LAK on r2SCAN geometries run on amorphous InGaZnO4 of low density (5.24 g/cm³), Ga atom (bonded to 4 O at 1.82 to 1.88 Å) (the lower in coupling of 2 such), defect-free, quenched sample 7 (remark: such values missed their lab check; a learned potential made the glass) finished: ⁷¹Ga NMR quadrupolar coupling parameter C_Q = -12.3 MHz